Task: estimate the r²SCAN+U result for KAgV2Te2O12 (Cc, monoclinic).
Answer: shear modulus of elasticity 65 GPa and tensile modulus 163 GPa

Task: estimate the r2SCAN meta-GGA result for ordered Ga0.5Al0.5N (11-20) (R3m, rhombohedral).
Answer: surface energy γ 2.24 J/m²

Q: What does r²SCAN's bands fitted to HSE06's (with spin-orbit coupling) give for Lu2Al3C3N (P63/mmc, hexagonal) (temperature: 900, bands: hse06, carriers: electrons, doping: 19)?
A: The input bandgap (HSE06+SOC) is 0.68 eV.

Task: estimate the Boltzmann equation in PET-MAD, on a structure that the potential relaxed and DFT didn't result for CdIn2SnP4 (P-42m) (temperature: 300).
Answer: off-diagonal share of the lattice thermal conductivity at 300 K in an MLIP-based BTE calculation 0.18 %, 4-phonon scattering normalised by total scattering for heat-transporting modes at 300 K (phonon Boltzmann equation, MLFF) 21.5 %, phonon mean-free-path at a normalised accumulated thermal conductivity of 0.5 at 300 K (Peierls–Boltzmann equation, ML interatomic potential) 364.1 nm, κph(300 K) along a from Boltzmann transport with a machine-learned force field 27.39 W m⁻¹ K⁻¹, κL along b at 300 K (BTE, MLIP) 27.39 W m⁻¹ K⁻¹ and κL,c(300 K) from MLIP + phonon BTE 28.69 W m⁻¹ K⁻¹

Q: What does r2SCAN meta-GGA give for the (100) surface of DyPaNi2B8 (Pmc21) (no spin)?
A: The surface energy γ is 2.21 J/m².

Task: estimate the HSE06 hybrid DFT result for BeB6C (C2/m).
Answer: calculated minimum vertical gap between the valence and conduction bands 1.41 eV

Q: What does HSE06 hybrid DFT give for 2H-LiTaS2 (temperature: 300)?
A: The BTE-predicted c-direction phonon thermal conductivity κph at 300 K in HSE06 is 2.26 W m⁻¹ K⁻¹.

Q: What does HSE06 hybrid DFT give for ZnIn2SnAs4 (I-42m, tetragonal)?
A: The calculated minimum vertical gap between the valence and conduction bands is 0.38 eV.